Calculated properties

L21 Zn2AuCu, compare: structure / LDA against the same structure relaxed again / LDA energy relative to the lower-energy structure reported for its trial 22 meV/atom
ordered Ge0.25Si0.75 (P-4m2), native silicon interstitial (Si_i) / the study of a defect in DD-RSH-CAM (with r2SCAN's lattice and size correction) / EC − ED (DD-RSH-CAM) 0.28 eV / depth of the deepest CTL from the closest band edge (DD-RSH-CAM functional) 0.28 eV
FeCo2Ge2 (Pmma) / r²SCAN / V/N 13 A^3/atom
WMo7(P2O7)8 (P-1) / r2SCAN+U (remark: the magnetic order is undecided) / magnetic moment 0.1 μB per atom
HfSc4N5(105) surface (Immm) / r²SCAN / E_vac − EF 2.3 eV
Ni8P3 (R-3c) / r²SCAN / bulk modulus B0 218 GPa
ZrPbS3 (Pnma) / the study of doping limits (r2SCAN, against HSE06's band edges) / depth of the n-type pinning level below the bottom of the conduction band -0.16 eV / lowest Fermi level attainable by p-type doping, referenced to the VBM 0.39 eV / larger of the doping-limit offsets EC − E_lim(n) and E_lim(p) − EV 0.39 eV
half-Heusler HfCoBi (F-43m), (111) surface, no spin / r²SCAN (remark: may be polar) / surface energy per unit area 1.7 J/m^2
In3AgAs2S2(114) surface (P-4m2) / r2SCAN+rVV10 / ionisation energy I at the semilocal level 5.31 eV / electron affinity χ from a semilocal functional 5.12 eV
trirutile WTaLiO6 / r2SCAN+rVV10 / G 73 GPa / Young's modulus 184 GPa
ordered AlTe0.5S2.5 (P1) / G0W0 from r2SCAN (with r2SCAN's spin-orbit coupling added) / calculated minimum direct band gap (G0W0+SOC) 3.22 eV / smallest vertical gap minus band gap by single-shot GW including spin-orbit effects 0.20 eV
Mo2NiB2 (Immm) / r2SCAN, Reuss's bound at 300 K / Reuss bulk modulus KR at 300 K (r2SCAN) 304.0 GPa
Na2CuTaSe4 (Fddd) / a fit to the RPA's screening (on r2SCAN's bands) / inverse screening radius 1.14 Å⁻¹
CaTi3O7 (Pnma) / r2SCAN, harmonic / lowest zone-center optical phonon frequency from r2SCAN (imaginary modes shown as negative) 69 1/cm / largest vibrational wavenumber at the Brillouin-zone centre (r2SCAN, LO shift omitted) 1033 1/cm / minimum r2SCAN phonon frequency at cell-doubling zone-boundary points (negative if imaginary) 39 1/cm / frequency of the leading phonon instability in r²SCAN (negative, 0 if no mode is unstable) 0 1/cm / r²SCAN maximum phonon frequency ω_max 1041 1/cm / ⟨ωph⟩ (r2SCAN) 394 1/cm
GaBF4 (I-42m) / r2SCAN+rVV10 / ΔEf -2.6 eV per atom
namansilite (MnNaSi2O6) / r2SCAN+U / maximum local magnetic moment 3.34 μ_B / magnetization 0.44 T / energy of the lowest non-ferromagnetic order relative to the ferromagnetic state 2 meV per magnetic atom